1. gaseous TaCl4(StBu), name: (tert-butanethiolato)tetrachlorotantalum: G0W0@ωB97X-D3(BJ)//ωB97X-D3(BJ) (remark: not checked against measurements) binding energy of occupied level 19 (counted from the highest, with levels of like energy grouped) 22.1 eV, binding energy of occupied level 20 (counted from the highest, with levels of like energy grouped) 22.8 eV, binding energy of occupied level 21 (counted from the highest, with levels of like energy grouped) 24.6 eV, binding energy of occupied level 22 (counted from the highest, with levels of like energy grouped) 25.3 eV, binding energy of occupied level 23 (counted from the highest, with levels of like energy grouped) 26.4 eV
2. gaseous IrCp(C2H4)2, name: (cyclopentadienyl)bis(ethylene)iridium: G0W0@ωB97X-D3(BJ)//ωB97X-D3(BJ) (remark: not checked against measurements) binding energy of occupied level 19 (counted from the highest, with levels of like energy grouped) 19.1 eV, binding energy of occupied level 20 (counted from the highest, with levels of like energy grouped) 23.0 eV, binding energy of occupied level 21 (counted from the highest, with levels of like energy grouped) 23.7 eV, binding energy of occupied level 22 (counted from the highest, with levels of like energy grouped) 27.4 eV